Simulation summary

Calculations on a sheet of CrI2Cl with HSE yield an ionization energy of 7.06 eV. Calculations on the (11-20) surface of SnSi2Ge3 in P3m1, No. 156 (6.2-Å-thick slab passivated with hydrogen) with r²SCAN yield an ionization energy of 4.89 eV.